Computed values

Calculations on LaRhSn5 (space group P4/mmm) with SOGGA yield a near-Fermi-level density of states (DOS, window half-width ≈ 0.4 eV) of 0.502 states/eV per atom.

With GGA-PBEsol, we obtain for gallium replacing ruthenium in Al$_{3}$Ru$_{2}$ (space group #139) (1 in every 18 substituted) (remark: doubtful) a substitutional energy of 1.35 eV.

Calculations on MnBaN$_{3}$ (space group #63) with GGA-PBEsol yield a lattice parameter a of 4.167 angstrom, a b lattice parameter of 12.28 angstrom, a lattice parameter c of 5.583 angstrom, a D$_{calc}$ of 5.448 g/cm^3, an average distance from each atom to its closest neighbor of 1.768 angstrom and a minimum atomic pair distance r$_{min}$ of 1.260 angstrom.

Calculations on tungsten replacing niobium (site 3 of 3) in a sheet of ReNb$_{3}$Se$_{8}$ (1 in every 9 substituted) with GGA-PBEsol yield a near-Fermi-level density of states (DOS, window half-width ≈ 0.4 eV) of 0.405 states/eV per atom, a total spin moment m$_{s}$ of the cell of 0.000 μB and a highest spin moment of any atom of 0.000 μB.

With BLYP, we obtain for CoTaGe (space group #62) a near-Fermi-level density of states (DOS, window half-width ≈ 0.4 eV) of 0.549 states/eV per atom.

Calculations on the (110) face of Pt$_{4}$Ta$_{3}$ (space group #139) (11.9 Å slab) with WC (remark: doubtful: it includes the strain energy of another functional's geometry) yield a surface formation energy of 2.24 J m⁻².

With r²SCAN, we obtain for the (110) face of Ni$_{4}$Si (space group #87) (11.5 Å slab) a surface formation energy of 2.67 J m⁻².

Calculations on niobium replacing titanium in Rh$_{6}$Ti$_{2}$B (space group #225) (1 in every 8 substituted) with r²SCAN yield a near-Fermi-level density of states (DOS, window half-width ≈ 0.4 eV) of 0.521 states/eV per atom.

Calculations on F substituting for O (site 3 of 3) in Rb2LiAsO4 (space group Cmc21) (1 in 24) with r²SCAN+rVV10 yield a total spin moment m$_{s}$ of the cell of 1 μB and a highest spin moment of any atom of 0.203 μB.

With HISS+SOC, we obtain for the (010) face of HfBaSe$_{3}$ (space group #63) (10.7 Å slab) an ionisation energy of 5.19 eV.

Calculations on vanadium replacing tin in SnIr (space group #164) (1 in every 18 substituted) with GGA-PBEsol yield a near-Fermi-level density of states (DOS, window half-width ≈ 0.4 eV) of 0.428 states/eV per atom.

With vdW-DF3-opt1, we obtain for tellurium replacing arsenic in SbAs$_{2}$Se$_{6}$ (space group #15) (1 in every 8 substituted) a near-Fermi-level density of states (DOS, window half-width ≈ 0.4 eV) of 0.287 states/eV per atom.

Calculations on a neutral hafnium vacancy (site 1 of 3) in TiNb$_{3}$Hf$_{3}$C$_{7}$ (space group #8) (42-atom host supercell, chemical potentials taken from the elemental phases) with HSE (remark: doubtful: it includes the strain energy of another functional's geometry) yield an energy of formation of 8.55 eV.

Calculations on the (100) face of AlGa$_{3}$BAs$_{5}$ (space group #44) (3.8 Å slab) with HSE (remark: doubtful: it includes the strain energy of another functional's geometry) yield a surface formation energy of 0.54 J m⁻².

Calculations on a neutral bromine vacancy (site 2 of 3) in ordered K$_{0.4}$Li$_{0.6}$Br (space group #12) (30-atom simulation cell) with GGA-PBEsol yield an avg. 1NN radial relaxation around the defect (+ outward, − inward) of -0.075 angstrom and a max. displacement of host atoms of 0.195 angstrom.

Calculations on WZnCd$_{2}$O$_{6}$ (space group #14) with HSE12 yield a theoretical direct gap E$_{g}$,dir of 4.483 eV.

Calculations on Li substituting for Cu in a sheet of CuGeO3 (1 in 6) with r²SCAN+rVV10 (remark: doubtful: it includes the strain energy of another functional's geometry) yield a substitutional energy of -1.82 eV.

Calculations on antimony replacing tin in SnGa$_{2}$Ti$_{5}$ (space group #69) (1 in every 4 substituted) with r²SCAN+SOC yield a substitutional energy of -0.70 eV.

Calculations on Au2CuSn3 (space group P6322) with r²SCAN yield an average volume per atom of 21.6 Å^3/atom.

Calculations on PdAg$_{2}$ScIn$_{2}$ (space group #139) with HSE (remark: doubtful: it includes the strain energy of another functional's geometry) yield a ΔE$_{mix}$ vs. P4/mmm In$_{2}$ScPd$_{3}$ and P4/mmm In$_{2}$ScAg$_{3}$ of -22.08 meV per atom.

Calculations on Pd$_{4}$Sr$_{2}$P$_{3}$ (space group #119) with BEEF-vdW yield a near-Fermi-level density of states (DOS, window half-width ≈ 0.4 eV) of 0.441 states/eV per atom.

With r²SCAN, we obtain for Nb$_{2}$ZrBaO$_{8}$ (space group #164) an enthalpy of formation of -3.15 eV per atom.

Calculations on the (10$\bar{1}$0) face of CoIrTa (space group #194) (3.7 Å slab) with N12 yield an E$_{vac}$ − E$_{F}$ of 3.75 eV.

Calculations on the (11$\bar{2}$0) face of InAg$_{4}$Au (space group #156) (8.9 Å slab) with SOGGA (remark: doubtful: it includes the strain energy of another functional's geometry) yield a surface formation energy of 0.96 J m⁻².

With r²SCAN+rVV10, we obtain for the (010) face of Pt$_{6}$Co$_{5}$W (space group #65) (17.0 Å slab) a magnetic moment per atom of 0.86 Bohr magnetons per atom.

Calculations on MoAsP (space group #1) with PET-OMat-S (machine-learned potential) yield an average volume per atom of 16.0 Å^3/atom.

With SevenNet-0 (machine-learned potential), we obtain for the (10$\bar{1}$0) face of Al$_{2}$Pd$_{3}$Hf (space group #164) (7.7 Å slab) a surface formation energy of 1.38 J m⁻².

With r²SCAN, we obtain for the (010) face of Zn$_{4}$Ca$_{3}$ (space group #71) (6.6 Å slab) an average distance from each atom to its closest neighbor of 2.786 angstrom, a slab thickness d between the centres of the outermost atoms of 4.447 angstrom and a minimum atomic pair distance r$_{min}$ of 2.484 angstrom.

With GGA-PBEsol, we obtain for molybdenum replacing magnesium in wurtzite-stannite Cu$_{2}$MgSiS$_{4}$ (1 in every 4 substituted) a substitutional energy of 4.34 eV.

Calculations on the (11-20) surface of Ti2SnN (space group R3m) (4.6 Å film) with DFT-LDA yield an E$_{vac}$ − E$_{F}$ of 3.57 eV.

Calculations on Pt$_{4}$MoNb (space group #47) with PET-OMat-S (machine-learned potential) yield a bulk modulus B$_{0}$ of 243 GPa.

Calculations on Ag$_{3}$Y$_{4}$Ca$_{2}$ (space group #38) with r²SCAN yield an average volume per atom of 28.0 Å^3/atom.